MgLa2ZrO6 (No. 148) | WC | hole effective mass (harmonic mean over directions) 1.115 m_e